DFT results

Calculations on a single Y adatom on bare Ti-terminated TiN(111) with rev-vdW-DF2 (remark: the program warned about an electronic state) yield a shortest distance to an Ti atom at the transition state of the lowest-barrier hop of 2.80 Å, an adatom z coordinate at the saddle point of the easiest hop, with the clean surface's topmost atom at z = 0 of 2.41 Å, a QTAIM (Bader) charge at the saddle point of the lowest-barrier hop of 0.54 e and a magnitude of the adatom's Hirshfeld spin moment at the transition state of the lowest-barrier hop of 0.07 μ_B.